r²SCAN gives sulvanite-type Cu₃TaTe₄ a magnetic moment of 0.00 μB per atom. r²SCAN gives KCuO₂ (Cmcm) a magnetic moment of 0.00 μB per atom.